Computed values

Task: estimate the RPBE result for CrAgSeTe (R3m, no. 160).
Answer: net magnetization 0.8 Bohr magnetons per atom

Q: What does SCAN give for MnCoAgSn (F-43m)?
A: The net magnetization is 1.5 Bohr magnetons per atom.

Task: estimate the r2SCAN result for CrZnF5 (C2/c, no. 15).
Answer: net magnetization 0.0 Bohr magnetons per atom

Q: What does r2SCAN give for Zr2FeKF11 (C2/m, no. 12)?
A: The net magnetization is 0.3 Bohr magnetons per atom.

Task: estimate the PBE result for BaMnAu2 (P4/mmm) (+0.5% biaxial strain in the (110) plane).
Answer: net magnetization 1.1 Bohr magnetons per atom

Task: estimate the PBE+U result for RuRe3Eu2 (P63/mmc, no. 194).
Answer: net magnetization 2.3 Bohr magnetons per atom

Task: estimate the PBE result for AlCo2LiO4 (C2/m, no. 12).
Answer: net magnetization 0.8 Bohr magnetons per atom

Task: estimate the LDA result for rubidium iron molybdate (RbFeMo2O8) (P-3m1, no. 164) ([1-100] axis strained uniaxially by +3%).
Answer: net magnetization 0.1 Bohr magnetons per atom